First-principles data

lithium chloride (Fm-3m), pressurized to 3 GPa
functional: r2SCAN+D3(BJ)
remark: doubtful
hole mass (harmonic mean over directions): 1.218 m_e

SrMg (Pm-3m), at 4 GPa
functional: PBEsol
remark: without LO-TO splitting
highest zone-center phonon frequency: 207 cm⁻¹

InSc2Y2N5 (R3m), -3% isotropic strain within the (11-20) plane
functional: PBE
volume: 12.6 Å³ per atom

Hf4Zn3SnO12 (Im-3)
functional: r2SCAN
theoretical smallest direct gap: 4.157 eV

CrRb3F6 (I4/mmm)
functional: LDA+U
net magnetic moment: 0.30 μB per atom

AlGa5In2N8 (P3m1), +1.6% isotropic strain within the (0001) plane
functional: PET-OMAD-S (machine-learned potential)
energy relative to the unstrained cell: 6.464 meV/atom
mean in-plane stress, positive in tension: 5.162 GPa

NaLiCu2Se2 (Immm), +1% biaxial strain in the (001) plane
functional: PBE
theoretical smallest direct gap: 0.899 eV

Y3Sc2GaN6 (P3m1), +1.6% biaxial strain in the (11-20) plane
functional: PBEsol
volume: 12.7 Å³ per atom

Ni2PtMn (Pmm2)
functional: PBE
volume: 12.9 Å³ per atom

rock salt titanium(IV) carbide
functional: PBE
lattice constant a: 4.333 Å
density: 4.890 g/cm³
mean distance to the nearest neighbour: 2.166 Å
lab value: a = 4.328 Å (X-ray diffraction), density 4.92 g/cm³ (face centered cubic)

Ni3Co3Fe2 (P4mm)
functional: r2SCAN
density of states within about 0.2 eV of the Fermi level: 0.593 states/eV per atom
spin polarisation near the Fermi level: -58.19 %
largest spin moment on one atom: 2.979 μB

ordered InP0.5As0.5 (P3m1)
functional: r2SCAN
volume: 27.1 Å³ per atom